{"compound": "Au3TiZn2", "space_group": "P4/mmm", "system": "(1 1 0) facet, 8.6 Å thick", "method": "hybrid DFT (HSE06)", "density of electronic states g(E) within roughly 0.2 eV on either side of the Fermi level [states/eV per atom]": 0.361, "largest atomic spin magnetic moment [μB]": 1.462}
{"compound": "MnTa", "space_group": "Pm-3m", "system": "(1 1 0) facet, 8.6 Å thick", "method": "DFT (PBEsol)", "γ_surf [J/m²]": 3.20}
{"compound": "Au5In2", "space_group": "C2/c", "system": "(1 1 0) facet, 9.6 Å thick", "method": "HISS", "calculated Eg [eV]": 0.00}
{"compound": "Ti2Ru3Ir3Al4", "space_group": "Imm2", "system": "Rh substituting for Ir (next to 6 Al, 4 Ir, 2 Ru and 2 Ti), 1 in 6", "method": "r2SCAN+rVV10", "substitutional energy [eV]": -0.11}
{"compound": "Li3Tl2Br5", "space_group": "C2/m", "system": "neutral Li vacancy (4-fold site), 30-atom cell, from the pure elements", "method": "r2SCAN+rVV10", "remark": "doubtful: it includes the strain energy of another functional's geometry", "ΔEf [eV]": 4.09}
{"compound": "ordered Hf0.6Ti0.4N", "space_group": "I4/mmm", "system": "(1 1 0) facet, 8.8 Å thick", "method": "hybrid DFT (HSE06)", "remark": "doubtful: it includes the strain energy of another functional's geometry", "γ_surf [J/m²]": 1.50}
{"compound": "RhNiP", "space_group": "P4/nmm", "method": "mTASK", "density of electronic states g(E) within roughly 0.4 eV on either side of the Fermi level [states/eV per atom]": 0.157}
{"compound": "NiPt3", "system": "(100)-oriented film, ca. 8 Å thick, outermost nickel exchanged for vanadium", "method": "DFT (r2SCAN)", "remark": "doubtful", "work function Φ [eV]": 5.28}